Computed values

crystal; space group; system; functional; substitution energy [eV]
orthorhombic SnZn₄Au₃Ca₂; #21; Ni substituting for Au (8-fold site), site fraction 1/9; r2SCAN; 0.63
tetragonal Co₂LaBP; #107; Y substituting for La, site fraction 1/5; r²SCAN+SOC; 0.08